{"compound": "full-Heusler ZrNi2In", "method": "DFT (r2SCAN)", "electronic DOS in a window of about ±0.2 eV centered on the Fermi energy [states/eV per atom]": 0.774, "⟨vF⟩ [10⁵ m/s]": 3.528}
{"compound": "Zn2TiGeO6", "space_group": "R3", "method": "DFT (r2SCAN)", "directionally averaged hole effective mass (harmonic mean) [m_e]": 2.702, "highest Gamma-point phonon wavenumber of the calculated cell [cm⁻¹]": 768.4, "mixing energy relative to ZnTiO3 and ZnGeO3 in the R3c structure [meV per atom]": -5.135}
{"compound": "CH5NO2", "space_group": "Pc", "system": "P = 3 GPa", "method": "PET-MAD-S 1.6+D3(BJ) (machine-learned potential)", "remark": "without LO-TO splitting", "highest phonon wavenumber at q = 0 (without LO–TO splitting) [cm⁻¹]": 3298}
{"compound": "Sr2AuSb", "space_group": "Amm2", "method": "AM05", "enthalpy of formation [eV/atom]": -0.83}
{"compound": "ordered CuIn0.5Ga0.5S2", "space_group": "I-42m", "method": "PET-OMat-S (machine-learned potential)", "Voigt–Reuss–Hill shear modulus [GPa]": 29.62, "Young's modulus E in the Hill approximation [GPa]": 77.91, "elastic modulus C11 [GPa]": 95.12, "elastic modulus C12 [GPa]": 60.81, "elastic modulus C13 [GPa]": 57.24, "elastic modulus C33 [GPa]": 91.37}
{"compound": "HfSiC2", "space_group": "Pmn21", "method": "r2SCAN+SOC", "remark": "doubtful: it includes the strain energy of another functional's geometry", "enthalpy of formation [eV/atom]": -0.32}
{"compound": "Pt9Al2In", "space_group": "P-3m1", "method": "PET-OMat-S (machine-learned potential)", "enthalpy of formation [eV/atom]": -0.57}
{"compound": "Rh2AuZn3", "space_group": "Cmmm", "method": "BEEF-vdW", "enthalpy of formation [eV/atom]": -0.38}